DFT results

Task: estimate the PBEsol result for Ca2MgTe3 in P-3m1.
Answer: lowest optical-branch frequency at the BZ center (negative for an imaginary mode) 66.59 cm⁻¹, ε∞ (isotropic average) 7.418, lattice thermal conductivity (κxx + κyy + κzz)/3 at 300 K 4.000 W m-1 K-1, κL perpendicular to c at 300 K 3.733 W m-1 K-1, c-axis phonon thermal conductivity κph at T = 300 K 4.535 W m-1 K-1 and mean κ_lat of the monoisotopic crystal at T = 300 K 4.082 W m-1 K-1

Task: estimate the LDA result for Au2HgSiSe4 in I-42m.
Answer: average volume per atom 24 A^3/atom

Task: estimate the r2SCAN-L result for La2NiP2 in I4/mmm (+1.5% biaxial strain in the (100) plane).
Answer: average volume per atom 25 A^3/atom

Q: What does MS2 give for IrInS in Pmn21?
A: The computed VBM–CBM gap is 0.6 eV.

Task: estimate the r2SCANh result for zinc-blende AlP in F-43m (-0.8% biaxial strain in the (111) plane).
Answer: computed VBM–CBM gap 2.4 eV
Measurements on unstrained AlP (F-43m) find a band gap of 2.45 eV (300 K).

Q: What does r2SCAN give for BAl3Sb4 in R3m (at 1 GPa)?
A: The lowest optical-branch frequency at the BZ center (negative for an imaginary mode) is 43.31 cm⁻¹.

Q: What does r2SCAN give for TaV3N4 in Cmm2?
A: The DOS within ~0.2 eV of EF is 0.090 states/eV per atom.

Q: What does PBEsol give for SnBiF5 in C2/c?
A: The a-axis length is 9.640 angstrom, the cell length b is 7.488 angstrom, the c lattice constant is 8.728 angstrom, the density is 4.853 g/cm3, the mean nearest-neighbour (NN) spacing is 2.201 angstrom and the conventional-cell β is 113.3 degrees.

Task: estimate the HSE06 result for wakefieldite (YVO4).
Answer: computed VBM–CBM gap 4.5 eV
When it is measured, the band gap is 3.8 eV.

Q: What does r2SCAN give for BaMg3 in Pmmm (remark: doubtful)?
A: The ⟨vF⟩ is 5.058 10⁵ m/s.

Q: What does HSE06 give for Ti3Mo3Ge2Si in P-62m (-1% uniaxial strain along [0001])?
A: The average volume per atom is 15 A^3/atom.

Q: What does HSE06 give for PbS2 in I4/mcm?
A: The computed direct gap Eg,dir is 1.371 eV.

Task: estimate the rMS-RPBEl result for cubic GaN (-0.8% biaxial strain in the (001) plane).
Answer: E_strain 0.663 meV/atom and half-trace of the in-plane stress tensor (compression negative) -1.164 GPa

Task: estimate the r2SCAN result for Cu2CoIrS4 in Pm.
Answer: average volume per atom 17 A^3/atom

Q: What does rVV10 give for TaPt5 in Cmmm?
A: The DOS within ~0.2 eV of EF is 0.756 states/eV per atom.

Q: What does r2SCAN give for Ba2CrTaO6 in Fm-3m (remark: not the ground state)?
A: The ΔEf is -3.1 eV atom⁻¹.

Task: estimate the GAM result for In2AlGaSe4 in C2 (remark: doubtful: it relaxed to a cell whose proportions differ from the given one's by over 8%).
Answer: ΔEf -0.4 eV atom⁻¹

Task: estimate the PET-OMAD-S (machine-learned potential) result for Pb2Sn2Se2TeS in Cm (+0.8% uniaxial strain along [010]).
Answer: average volume per atom 28 A^3/atom

Task: estimate the PBEsol result for Pb3MgSe2Te2 in R3m.
Answer: ΔEf -0.6 eV atom⁻¹

Task: estimate the r2SCAN result for Ti3C2 in P-3m1.
Answer: ΔEf -0.9 eV atom⁻¹

Q: What does r2SCAN+SOC give for CaPdIn5 in P4/mmm?
A: The DOS within ~0.2 eV of EF is 0.343 states/eV per atom.

Q: What does r2SCAN+SOC give for scheelite CaWO4?
A: The computed VBM–CBM gap is 4.6 eV.

Q: What does HSE06 give for ScSbTi4O11 in Cm?
A: The density is 4.378 g/cm3, the mean nearest-neighbour (NN) spacing is 1.877 angstrom, the a-axis length is 14.88 angstrom, the cell length b is 3.683 angstrom, the c lattice constant is 9.930 angstrom and the conventional-cell β is 131.9 degrees.

Task: estimate the PBEsol result for IrPd in P-6m2.
Answer: bulk resistivity at room temperature 20 μΩ cm